DFT results

With r²SCAN, we obtain for a nitrogen–zirconium defect pair (N_{O}–Zr_{Si}) in quartz (silicon dioxide) (P3221) (in the q = +1 charge state) (remark: such values missed their lab check) an initial-state O 1s binding-energy shift from the perfect crystal (one atom 3.3 Å from the defect's centre) of 2.08 eV, an initial-state O 1s binding-energy shift from the perfect crystal (one atom 3.4 Å from the defect's centre, the lower in value of 2 sorts there) of 0.93 eV, an initial-state O 1s binding-energy shift from the perfect crystal (one atom 3.4 Å from the defect's centre, the higher in value of 2 sorts there) of 2.09 eV, an initial-state O 1s binding-energy shift from the perfect crystal (one atom 3.5 Å from the defect's centre) of 0.49 eV, an initial-state Si 2p binding-energy shift from the perfect crystal (one atom 3.6 Å from the defect's centre) of 0.53 eV and an initial-state O 1s binding-energy shift from the perfect crystal (one atom 3.7 Å from the defect's centre) of 0.89 eV.